First-principles data

- AsRbTe2Y2 (P-3m1, No. 164): the study of doping limits (r2SCAN+rVV10, against HSE06's band edges) p-type Fermi-level pinning energy above the valence-band maximum -0.19 eV
- Ga2O32Sn23Sr7 (P1, No. 1): HSE06 hybrid DFT volumetric mass density 5.38 g/cm³